{"compound": "ZnSiO3", "space_group": "R3c", "method": "DFT-HSE06", "lowest optical phonon frequency at Γ (imaginary shown as negative) [cm⁻¹]": 109.5}
{"compound": "Heusler NbNi2Ga", "space_group": "Fm-3m, no. 225", "method": "DFT-HSE06", "lowest optical phonon frequency at Γ (imaginary shown as negative) [cm⁻¹]": 137.8}
{"compound": "NiB4", "space_group": "R-3m, no. 166", "system": "(0001)-plane biaxial strain: -1%", "method": "DFT-PBEsol", "lowest optical phonon frequency at Γ (imaginary shown as negative) [cm⁻¹]": 295.9}
{"compound": "Cd4Be2STe5", "space_group": "P3m1, no. 156", "method": "PET-OMAD-S (machine-learned potential)", "lowest optical phonon frequency at Γ (imaginary shown as negative) [cm⁻¹]": -88.56}
{"compound": "RbCuSeTe2", "space_group": "C2/c, no. 15", "system": "lattice parameters set to RbAuSeTe2 values", "method": "DFT-r2SCAN", "lowest optical phonon frequency at Γ (imaginary shown as negative) [cm⁻¹]": 15.78}
{"compound": "Ba3Mg2As4", "space_group": "C2/m", "system": "at 4.5 GPa", "method": "DFT-r2SCAN", "lowest optical phonon frequency at Γ (imaginary shown as negative) [cm⁻¹]": 64.98}
{"compound": "SiSe2", "space_group": "Ibam, no. 72", "method": "r²SCAN+D3(BJ)", "remark": "doubtful: it relaxed to a cell whose proportions differ from the given one's by over 8%", "lowest optical phonon frequency at Γ (imaginary shown as negative) [cm⁻¹]": 51.56, "orientation-averaged phonon thermal conductivity at 300 K [W m-1 K-1]": 5.871, "isotropic average of the lattice thermal conductivity tensor at 300 K in the absence of isotopic disorder [W m-1 K-1]": 6.129}
{"compound": "PdCuZn2", "space_group": "P4/mmm, no. 123", "method": "DFT-PBEsol", "lowest optical phonon frequency at Γ (imaginary shown as negative) [cm⁻¹]": 134.2}